Calculated properties

Crystal, Space group, Functional, Remark, Highest phonon wavenumber at q = 0 (without LO–TO splitting) [cm^-1]
tetragonal Zn2Ag9Fe, No. 123, PET-OMat-S (machine-learned potential), without LO-TO splitting, 170
TiIrGa, P63/mmc, MACE-MPA-0 (machine-learned potential), without LO-TO splitting, 223